Computed values

α-aluminum(III) oxide, P in an interstitial position by r2SCAN meta-GGA (remark: the spin is unsure; a lower state may be missing) => P site-projected magnetic moment inside the PAW augmentation sphere, defect charge +4 0.34 μB
Y-doped monoclinic ZrO2 (P21/c) with Y on 6.25% of cation sites and charge-compensating vacancies on 1.56% of O sites, ε_xx = ε_yy = +1% referred to the polar phase's (001) plane, this phase's own lowest-energy orientation, one SQS realization, Zr30Y2O63 by r²SCAN+rVV10 => mean atomic charge of Y from Bader analysis 2.24 e, mean atomic charge of Zr from Bader analysis 2.68 e, mean atomic charge of O from Bader analysis -1.35 e
gas-phase reaction AlF3 → AlF2 + F by r²SCAN-D4//PBE0-D3(BJ) (remark: not checked against measurements) => enthalpy change for the reaction at 298 K 629.1 kJ mol⁻¹
gas-phase reaction SiBr2I2 → SiBr2 + I2 by optB88-vdW//PBE0-D3(BJ) (remark: not checked against measurements) => enthalpy change for the reaction at 298 K 241.9 kJ mol⁻¹
InGaZnO4 in the amorphous state, O atom (of a hydroxyl; neighbours Ga at 1.91 Å (which has 5 O), In at 2.27 Å (6 O), In at 2.57 Å (6 O); H at 0.982 Å; 0.98 Å from the defect) at interstitial H (charge +1; as a hydroxyl; nearest metals Ga at 2.4 Å, In at 2.5 Å, In at 2.7 Å, In at 2.9 Å and In at 3.0 Å) by r²SCAN with a full core hole (remark: such values missed their lab check; a learned potential made the glass) => defect-induced shift of the same atom's O K-edge onset 1.89 eV, shift of the intensity-weighted mean energy of the O K-edge absorption vs. the same atom with the defect absent 1.13 eV
InAl7N8 (Cm, monoclinic), W in an interstitial position, ordered alloy by DD-RSH-CAM (remark: a lower state may be missing; spin-orbit coupling matters here, and is left out; less sure for a partly filled d or f shell; this method missed its lab check) => ε(0/+1) − E_v 4.75 eV, E_c − ε(0/+1) 0.47 eV
amorphous SiO2 with 4.1 Si-CH3 groups/nm², C atom (in a molecule with no bond to the surface; bonded to 2 H, N and C; one of 4 alike) of intact adsorbed SiH2(NEt2)2, θ = 0.69 nm⁻² by r²SCAN ΔSCF on r²SCAN+rVV10 geometries (remark: its lab check passed, but had no case like this; one small patch, and a learned potential made the glass) => E_B(C 1s) (adsorbate-free surface E_vac = 0, calibrated to one experimental line) 290.02 eV
the gas-phase ion-pair formation e⁻ + Zr(OtBu)3 → Zr(OtBu)2⁺ + OtBu⁻ + e⁻ by B2GP-PLYP-D3(BJ)//ωB97X-D3(BJ) (remark: not checked against measurements) => 0 K thermochemical limit for the reaction 8.99 eV
strained Si0.5Ge0.5(001)-(2×1):H, lattice-matched in plane to Si (−2.0%), with the reaction site excluded from the H coverage, reaction Cl* + H* → HCl(g) (recombinative desorption) at neighbouring atoms of two dimers in one row (Si-Cl and Si-H), 2.36 nm² slab cell by transition-state theory on HSE06-D3(BJ)//r²SCAN+rVV10 with a ωB97M-V cluster correction (remark: r2SCAN+rVV10 missed its lab check on barriers; a lower path may exist; one random arrangement of the alloy; the products lie above the transition state; the saddle may be that of another motion) => common logarithm of the reaction rate constant over the barrier (s⁻¹) at T = 400 °C -11.1, common logarithm of the reaction rate constant over the barrier (s⁻¹) at T = 600 °C -5.4, common logarithm of the reaction rate constant over the barrier (s⁻¹) at T = 800 °C -1.9, common logarithm of the reaction rate constant over the barrier (s⁻¹) at T = 1000 °C 0.6
reaction Si(NH2)3(OSiF3) + H2O → Si(OH)(NH2)3 + SiF3(OH) in aqueous solution, non-ionized species at 1 mol·L⁻¹ in pure water, solvent not modeled explicitly by DLPNO-CCSD(T)/CBS//B3LYP-D4 plus ωB97M-V/SMD solvation (remark: checked against only a few measurements) => Gibbs free energy of reaction at 25 °C 10.5 kJ mol⁻¹
bulk crystalline LiF (Fm-3m), etch reaction LiF(s) + 2 pyridine(g) → LiF(py)2(g) (py = pyridine) by RPBE//r²SCAN+rVV10 (remark: only r2SCAN+rVV10 has a lab check's verdict) => overall reaction energy per atom removed 0.90 eV
NO(ads) on RuAl(100) with Al termination by rev-vdW-DF2 (remark: this method missed its lab check on binding energies) => adsorption free energy in the harmonic approximation at 200 °C and 10 Pa -2.04 eV, adsorption free energy in the harmonic approximation at 300 °C and 10 Pa -1.78 eV, adsorption free energy in the harmonic approximation at 400 °C and 10 Pa -1.53 eV